Simulation summary

With MACE-MPA-0 (machine-learned potential), we obtain for V_{Se}[0] (site 3 of 3) in Zr₄S₂Se₃Te₃ (#156) (48-atom cell, from the pure elements) (remark: doubtful: it includes the strain energy of another functional's geometry) a defect formation enthalpy ΔH_f of 2.65 eV.
With HSE06@PBE, we obtain for a (110)-oriented film of sodium selenide (Na₂Se) (about 10 Å thick, with Ag for the outermost Na) an EA of 4.83 eV.
Calculations on the (100) surface of ZrTiSi2 (Pmn21) (5.5 Å film) with DFT-PBEsol yield a γ_surf of 2.08 J m-2.
With HSE03, we obtain for TiGeO₄ (#65) a calculated band gap of 2.53 eV.
Calculations on a (110)-oriented film of titanium dioxide (TiO₂) (about 10 Å thick) with DFT-r2SCAN yield a valence band maximum below the vacuum level of 7.76 eV.
With DFT-PBE, we obtain for As substituting for Sn (site 3 of 4) in SiSn (Pmm2) (25% As) an a of 4.196 Å, a b lattice parameter of 4.408 Å, a length of lattice vector c of 11.55 Å, an average bond length at the dopant site (4 nearest neighbors) of 2.583 Å and a relative change in volume per atom of -4.149 %.
With PET-OMat-S (machine-learned potential), we obtain for Zr₃Ti₅N₄ (#38) an average volume per atom of 13.9 Å3/atom.
With HSE06@PBE, we obtain for Ga₄Se₃S (#8) a calculated band gap of 1.90 eV.
Calculations on N_{O} in magnesite (magnesium carbonate) (1 in 18) with vdW-DF-cx yield a calculated largest energy gap near the Fermi level of 3.342 eV and a calculated gap between the highest occupied and lowest unoccupied levels of 1.052 eV.
Calculations on the RuCu₂Al₆(101̄0) surface (#164) (7.1 Å film) with PET-MAD-S 1.6 (machine-learned potential) yield a γ_surf of 1.63 J m-2.
Calculations on Ga₄SeS₃ (#156) with HSE06@PBE yield a calculated largest energy gap near the Fermi level of 2.104 eV and a calculated gap between the highest occupied and lowest unoccupied levels of 2.104 eV.
Calculations on Br_{S} in ZnCd₃S₄ (#215) (1 in 16) with DFT-PBE yield an a of 5.862 Å, an average bond length at the dopant site (4 nearest neighbors) of 2.856 Å and a relative change in volume per atom of 2.854 %.
Calculations on the CsCl-type cesium iodide(110) surface (#221) (9.6 Å film) with DFT-HSE06 yield a calculated E_g (direct) of 4.310 eV. Measurements on bulk CsI (Pm-3m) find a band gap of 6.1 eV (300 K, Tl-activated scintillator).
With DFT-PBEsol, we obtain for a neutral Si vacancy (next to 5 Si and 5 Ti) in Ti3MoSi8 (C222) (36-atom cell) an average outward movement of the atoms coordinating the defect site of -0.040 Å and a maximum host-atom displacement of 0.141 Å.
With MS2, we obtain for Cd₂I₃Cl (#166) (remark: doubtful: it includes the strain energy of another functional's geometry) a formation enthalpy of -0.79 eV atom⁻¹.
Calculations on InGaP₂ (#156) with DFT-HSE06 yield a calculated E_g (direct) of 1.450 eV. Experiment gives Ga0.5In0.5P (alloy, F-43m) a band gap of 1.9 eV (298 K, direct, random alloy (disordered Ga/In)).